Computed values

- tetragonal In2ZnTe4 (I-4): HSE06 hybrid DFT computed minimum direct band gap 1.73 eV; vs experiment: smallest direct gap 1.87 eV (reflectivity)
- orthorhombic SnTe (Cmcm): HSE06 hybrid DFT computed minimum direct band gap 0.86 eV; vs experiment: SnTe (NaCl type, Fm-3m): band gap 0.18 eV (300 K)
- cubic CaGeO3 perovskite (Pm-3m): HSE06 hybrid DFT computed minimum direct band gap 3.83 eV
- rhombohedral Pt2KSe3 (R-3m): HSE06 hybrid DFT computed minimum direct band gap 1.62 eV
- orthorhombic BaBF5 (Pmn21): r2SCAN meta-GGA computed minimum direct band gap 8.76 eV
- monoclinic AlGa2InO6 (C2/c): HSE06 hybrid DFT computed minimum direct band gap 3.92 eV, density 5.69 g/cc, decomposition energy (negative if stable) 39 meV atom⁻¹
- orthorhombic ScAsS (Pnma): HSE06 hybrid DFT computed minimum direct band gap 0.74 eV
- tetragonal Bi5AuBa8 (I-4): HSE06 hybrid DFT computed minimum direct band gap 1.17 eV